First-principles data

At the r2SCAN meta-GGA level, hexagonal antiperovskite LiBa$_3$N shows a D(E) averaged from about 0.2 eV below to about 0.2 eV above E$_F$ of 0.722 states/eV per atom. According to r2SCAN meta-GGA, TaNbC$_2$ [P$\bar{6}$m2, hexagonal] ([11$\bar{2}$0], [1$\bar{1}$00] shear strain component = +1.5%) has a D(E) averaged from about 0.2 eV below to about 0.2 eV above E$_F$ of 0.769 states/eV per atom and an average Fermi velocity of 3.521 10⁵ m/s. At the r2SCAN meta-GGA level, NbP [F-43m] shows a D(E) averaged from about 0.2 eV below to about 0.2 eV above E$_F$ of 1.085 states/eV per atom and an average Fermi velocity of 3.102 10⁵ m/s. At the DFT (PBE) level, RuRh [R-3m] (remark: doubtful: the average over energy may be far from the value at the Fermi level itself, and can even change the other way) shows a D(E) averaged from about 0.2 eV below to about 0.2 eV above E$_F$ of 1.062 states/eV per atom. According to vdW-DF-C09, CoPt$_2$NiGe$_4$ [Pm, monoclinic] (ε_[100] = -1.6%, uniaxial) has a D(E) averaged from about 0.2 eV below to about 0.2 eV above E$_F$ of 0.386 states/eV per atom, an elastic strain energy of 1.483 meV per atom and a σ$_{uniaxial}$ (tensile > 0) of -2.007 GPa. At the DFT (PBEsol) level, La$_2$WS$_6$ [R$\bar{3}$, rhombohedral] (at 1.5 GPa) (remark: doubtful) shows a D(E) averaged from about 0.2 eV below to about 0.2 eV above E$_F$ of 0.215 states/eV per atom. According to rSCAN, CaCu$_2$Si$_2$ [I4/mmm, tetragonal] (at 6 GPa) has a D(E) averaged from about 0.2 eV below to about 0.2 eV above E$_F$ of 0.276 states/eV per atom. At the DFT (PBE) level, MnPdTe$_2$ [P$\bar{3}$m1, trigonal] (-1.5% [0001] uniaxial strain, lateral dimensions fixed) shows a D(E) averaged from about 0.2 eV below to about 0.2 eV above E$_F$ of 0.535 states/eV per atom, a spin polarisation near the Fermi level of 10.40 % and a highest spin magnetic moment among all atomic sites of 3.376 μB. At the PBE+SOC level, Ir shows a D(E) averaged from about 0.2 eV below to about 0.2 eV above E$_F$ of 0.958 states/eV per atom and an average Fermi velocity of 7.056 10⁵ m/s. According to r2SCAN meta-GGA, Zr$_2$Ti$_3$N$_5$ [C2/m, monoclinic] has a D(E) averaged from about 0.2 eV below to about 0.2 eV above E$_F$ of 0.404 states/eV per atom. According to PBE+D3(BJ), TaVS2Se2 [P3m1] (at 1.5 GPa) has a D(E) averaged from about 0.2 eV below to about 0.2 eV above E$_F$ of 0.607 states/eV per atom, a spin polarisation near the Fermi level of -10.41 % and a highest spin magnetic moment among all atomic sites of 0.772 μB. At the DFT (PBEsol) level, Mo$_2$Nb$_2$CN$_3$ [I4/mmm, tetragonal] (at 10 GPa) shows a D(E) averaged from about 0.2 eV below to about 0.2 eV above E$_F$ of 0.532 states/eV per atom. At the r2SCAN meta-GGA level, ZrTa$_2$WC$_4$ [Cmmm, orthorhombic] shows a D(E) averaged from about 0.2 eV below to about 0.2 eV above E$_F$ of 0.284 states/eV per atom. At the r2SCAN meta-GGA level, Hf$_3$ZrN$_4$ [Cmmm, orthorhombic] (ε_[001] = +1.5%, uniaxial) shows a D(E) averaged from about 0.2 eV below to about 0.2 eV above E$_F$ of 0.310 states/eV per atom. According to DFT (PBEsol), fluorite-type Al2Cu [Fm-3m] (-1% biaxial strain in the (001) plane) has a D(E) averaged from about 0.2 eV below to about 0.2 eV above E$_F$ of 0.279 states/eV per atom, an average Fermi velocity of 11.35 10⁵ m/s and an elastic strain energy of 1.946 meV per atom. According to RPBE, Ti$_5$CN$_4$ [R$\bar{3}$m, rhombohedral] has a D(E) averaged from about 0.2 eV below to about 0.2 eV above E$_F$ of 0.410 states/eV per atom.